DFT results

RaAg2SnSe4 (I222), (010) surface, 11.3 Å film
functional: PBEsol
ionization energy: 5.1 eV

(101)-oriented Lu₂MoO₆ surface (#121), 7.7 Å thick layer
functional: WC
ionization energy: 6.4 eV